First-principles data

| Formula | System | Theory | Remark | Thermochemical reaction threshold ΔE(0 K) [eV] |
|---|---|---|---|---|
| electron-impact dissociative attachment of IrCl(CO) gas forming Ir(CO) and Cl⁻ | - | PBE0-D3(BJ)//ωB97X-D3(BJ) | not checked against measurements | -0.01 |
| the gas-phase dissociative ionization e⁻ + CF2=CH → CF2⁺ + CH + 2 e⁻ | parent molecule: 2,2-difluorovinyl radical | B2GP-PLYP-D3(BJ)//ωB97X-D3(BJ) | not checked against measurements | 16.18 |
| gas-phase dissociative electron attachment e⁻ + Al(nPr)Cl → AlCl + nPr⁻ | - | B2GP-PLYP-D3(BJ)//ωB97X-D3(BJ) | not checked against measurements | 1.41 |
| the gas-phase dissociative ionization e⁻ + TiEtCl2 → TiEtCl⁺ + Cl + 2 e⁻ | - | r2SCAN-D4//ωB97X-D3(BJ) | not checked against measurements | 11.71 |
| the gas-phase dissociative ionization e⁻ + ReO2Br → ReOBr⁺ + O + 2 e⁻ | - | CCSD(T)//ωB97X-D3(BJ) | not checked against measurements; some of this molecule's thresholds have a large triples correction | 15.66 |
| dissociative electron attachment to gas-phase FeOBr yielding FeBr⁻ + O | - | PBE0-D3(BJ)//ωB97X-D3(BJ) | not checked against measurements | 2.88 |
| dipolar dissociation (DD) channel e⁻ + HfF$_{3}$Cl → F⁻ + [HfF$_{2}$Cl]⁺ + e⁻ (gas phase) | - | ωB97M-V//ωB97X-D3(BJ) | not checked against measurements | 11.51 |
| dissociative electron attachment to gas-phase MoCl producing Mo⁻ and Cl | - | PBE0-D3(BJ)//ωB97X-D3(BJ) | not checked against measurements | 3.40 |
| gas-phase dissociative electron attachment e⁻ + Se(SiMe3)F → Se(SiMe3)⁻ + F | - | PBE0-D3(BJ)//ωB97X-D3(BJ) | not checked against measurements | 0.87 |
| gas-phase electron–SiCl$_{2}$BrI collision process yielding the SiCl$_{2}$I⁺ fragment ion, a neutral Br atom and 2 free electrons | - | B2GP-PLYP-D3(BJ)//ωB97X-D3(BJ) | not checked against measurements | 11.31 |
| electron-impact ion-pair formation from gas-phase MgH(OH) yielding MgH⁺ and OH⁻ | - | B2GP-PLYP-D3(BJ)//ωB97X-D3(BJ) | not checked against measurements | 9.96 |
| gas-phase dissociative electron attachment e⁻ + Sn(NHMe)4 → Sn(NHMe)3⁻ + NHMe | - | B2GP-PLYP-D3(BJ)//ωB97X-D3(BJ) | not checked against measurements | 0.72 |
| gas-phase electron-impact dissociative ionization ScCl + e⁻ → Sc⁺ + Cl + 2e⁻ | - | B2GP-PLYP-D3(BJ)//ωB97X-D3(BJ) | not checked against measurements; a ground state's spin is unsure | 10.95 |
| the gas-phase dissociative electron attachment e⁻ + MoO(NH2)2 → Mo(NH2)2 + O⁻ | - | PBE0-D3(BJ)//ωB97X-D3(BJ) | not checked against measurements; a ground state's spin is unsure | 4.85 |
| gas-phase dissociative ionization e⁻ + MoO(OEt) → Mo(OEt)⁺ + O + 2 e⁻ | - | r2SCAN-D4//ωB97X-D3(BJ) | not checked against measurements | 13.84 |
| the gas-phase dissociative ionization e⁻ + ZrF(NMe2) → ZrF + NMe2⁺ + 2 e⁻ | - | PBE0-D3(BJ)//ωB97X-D3(BJ) | not checked against measurements; a ground state's spin is unsure; the ion is taken intact, though it has a lower isomer | 12.67 |